Within r2SCAN+rVV10, Ru(0001) on Sn-ended SrSnO3(010) (orthorhombic perovskite structure) (remark: this method failed a lab check: a work of adhesion's change between two substrates) is found to have a work of separation of 2.31 J/m², a work of adhesion (at most twice the metal's surface energy) of 2.31 J/m² and a contact angle of 107 degrees.

Within DFT-r2SCAN, Ba on AlGaSb2(001) is found to have an interface energy of -2.55 J/m².